Simulation summary

moncheite (PtTe2), +1% strain along [11-20], no Poisson relaxation by r²SCAN → density of states within about 0.2 eV of the Fermi level 0.379 states/eV per atom, mean Fermi velocity 5.016 10⁵ m/s, energy relative to the unstrained cell 1.218 meV/atom, uniaxial stress, positive in tension 1.473 GPa
rhombohedral ZnCo4Cr3 (space group R-3m) by GAM → density of states within about 0.2 eV of the Fermi level 1.204 states/eV per atom, spin polarisation near the Fermi level 61.17 %, largest spin moment on one atom 1.440 μB
TiNiGa (space group P-62m), -0.5% biaxial strain in the (10-10) plane by HSE → density of states within about 0.2 eV of the Fermi level 0.359 states/eV per atom, energy relative to the unstrained cell 0.579 meV/atom, mean in-plane stress, positive in tension -1.317 GPa
tetragonal Al3Cu2Pd (space group P4/mmm) by rev-vdW-DF2 → density of states within about 0.2 eV of the Fermi level 0.246 states/eV per atom
monoclinic AgCoTe4 (space group P2/m) by GGA-PBEsol → density of states within about 0.2 eV of the Fermi level 0.543 states/eV per atom, shear modulus (Hill average) 24.51 GPa, Young's modulus (Hill average) 62.52 GPa, Poisson's ratio (Hill average) 0.275, longitudinal speed of sound in a polycrystal 3.179 km/s, transverse speed of sound in a polycrystal 1.770 km/s
BeZnGe2Bi4 (space group I-4) by DFT-LDA → density of states within about 0.2 eV of the Fermi level 0.112 states/eV per atom
trigonal Sc2S (space group P-3m1), +2.4% uniaxial deformation along [1-100] by r²SCAN → density of states within about 0.2 eV of the Fermi level 1.006 states/eV per atom, mean Fermi velocity 2.417 10⁵ m/s, energy relative to the unstrained cell 3.866 meV/atom, uniaxial stress, positive in tension 2.514 GPa
cubic AlIrNb6 (space group Pm-3), with the lattice vectors of W6IrAl by HSE → density of states within about 0.2 eV of the Fermi level 0.653 states/eV per atom
orthorhombic PdV5 (space group Cmmm), -1.5% uniaxial deformation along [001] by HSE → density of states within about 0.2 eV of the Fermi level 0.589 states/eV per atom
V2Nb3N5 (space group P-6m2), on the lattice of Ta2Nb3N5 by HSE → density of states within about 0.2 eV of the Fermi level 0.043 states/eV per atom
Au2Ag2Al (space group I4/mmm), on the lattice of Pd2Ag2Al by LDA (VWN) → density of states within about 0.2 eV of the Fermi level 0.261 states/eV per atom
rock-salt TiN, +2.4% (111) biaxial strain, out-of-plane dimension fixed by DFT-LDA → density of states within about 0.2 eV of the Fermi level 0.426 states/eV per atom, mean Fermi velocity 6.902 10⁵ m/s, Drude plasma energy (mean over directions) 7.641 eV, Drude plasma energy (in the basal plane) 7.572 eV, Drude plasma energy (along c) 7.776 eV, resistivity times mean free path, ρλ (mean over directions) 6.068 10⁻¹⁶ Ω m²; vs measured: unstrained TiN (Fm-3m): plasma energy = 7 eV
orthorhombic ordered W0.5Mo1.5Nb (space group Cmmm) by GGA-PBEsol → density of states within about 0.2 eV of the Fermi level 0.525 states/eV per atom, shear modulus (Hill average) 105.9 GPa, Young's modulus (Hill average) 278.7 GPa, Drude plasma energy (mean over directions) 7.372 eV, resistivity times mean free path, ρλ (mean over directions) 7.643 10⁻¹⁶ Ω m², Poisson's ratio (Hill average) 0.316
SrZrPd2 (space group P4/mmm) by HSE → density of states within about 0.2 eV of the Fermi level 0.517 states/eV per atom, mean Fermi velocity 4.773 10⁵ m/s
tetragonal ScAg2Ge (space group P4/mmm) by DFT-LDA → density of states within about 0.2 eV of the Fermi level 0.564 states/eV per atom, shear modulus (Hill average) 35.31 GPa, Young's modulus (Hill average) 95.62 GPa, elastic constant C11 146.0 GPa, elastic constant C12 114.5 GPa, elastic constant C13 86.72 GPa
orthorhombic MoTa3 (space group Cmcm) by vdW-DF-cx → density of states within about 0.2 eV of the Fermi level 1.030 states/eV per atom
Sc2Y (space group I4/mmm) by r²SCAN → density of states within about 0.2 eV of the Fermi level 1.912 states/eV per atom, mean Fermi velocity 2.178 10⁵ m/s, shear modulus (Hill average) 11.73 GPa, Young's modulus (Hill average) 32.43 GPa, elastic constant C11 73.38 GPa, elastic constant C12 18.07 GPa
orthorhombic Al3CoRu2 (space group Cmmm) by HISS → density of states within about 0.2 eV of the Fermi level 0.255 states/eV per atom, shear modulus (Hill average) 144.4 GPa, Young's modulus (Hill average) 356.6 GPa, Poisson's ratio (Hill average) 0.235, longitudinal speed of sound in a polycrystal 7.391 km/s, transverse speed of sound in a polycrystal 4.352 km/s
Hf5Ga2C3 (space group R-3m), at 12 GPa by optB88-vdW → density of states within about 0.2 eV of the Fermi level 0.242 states/eV per atom
Ti5InAl4 (space group P4/mmm) by HSE → density of states within about 0.2 eV of the Fermi level 0.553 states/eV per atom
rhombohedral GeSb2Se2Te2 (space group R-3m), +1% biaxial strain parallel to (10-10) by HSE → density of states within about 0.2 eV of the Fermi level 0.035 states/eV per atom, energy relative to the unstrained cell 1.121 meV/atom, mean in-plane stress, positive in tension 0.728 GPa
orthorhombic GaMn (space group Cmcm) by WC → density of states within about 0.2 eV of the Fermi level 0.727 states/eV per atom, mean Fermi velocity 3.563 10⁵ m/s, spin polarisation near the Fermi level -21.47 %, largest spin moment on one atom 2.836 μB
HfTi4Mn (space group C2/m), -2.4% biaxial strain in the (001) plane by GGA-PBEsol → density of states within about 0.2 eV of the Fermi level 0.866 states/eV per atom, energy relative to the unstrained cell 15.70 meV/atom, mean in-plane stress, positive in tension -6.566 GPa
Al4N3P (space group P3m1), at 3 GPa by r²SCAN → density of states within about 0.2 eV of the Fermi level 0.035 states/eV per atom
CsCl-type RuSi, -1.2% uniaxial deformation along [111] by GGA-PBEsol → density of states within about 0.2 eV of the Fermi level 0.111 states/eV per atom, energy relative to the unstrained cell 1.322 meV/atom, uniaxial stress, positive in tension -2.976 GPa
orthorhombic Mn2C (space group Pnnm) by DFT-LDA → density of states within about 0.2 eV of the Fermi level 0.747 states/eV per atom, spin polarisation near the Fermi level -2.68 %, largest spin moment on one atom 2.244 μB
trigonal ZrTa5CN2 (space group P3m1) by WC → density of states within about 0.2 eV of the Fermi level 0.380 states/eV per atom
trigonal Sc2B (space group P-3m1) by optPBE-vdW → density of states within about 0.2 eV of the Fermi level 1.093 states/eV per atom, mean Fermi velocity 1.999 10⁵ m/s
monoclinic AgRh2La2 (space group P2/m), -1.2% biaxial strain parallel to (001) by GGA-PBEsol (remark: doubtful: it relaxed to a cell whose proportions differ from the given one's by over 8%) → density of states within about 0.2 eV of the Fermi level 0.630 states/eV per atom, energy relative to the unstrained cell 3.054 meV/atom, mean in-plane stress, positive in tension -1.951 GPa
cubic VSi (space group P213) by r²SCAN → density of states within about 0.2 eV of the Fermi level 0.447 states/eV per atom, shear modulus (Hill average) 85.63 GPa, Young's modulus (Hill average) 223.3 GPa, elastic constant C11 317.7 GPa, elastic constant C12 126.1 GPa, elastic constant C44 79.45 GPa
orthorhombic ordered Ba0.5Ca0.5AgSn (space group Imm2) by DFT-LDA → density of states within about 0.2 eV of the Fermi level 0.367 states/eV per atom
rhombohedral ordered LiHgP0.5Sb0.5 (space group R3m), -0.5% uniaxial deformation along [1-100] by BLYP → density of states within about 0.2 eV of the Fermi level 0.099 states/eV per atom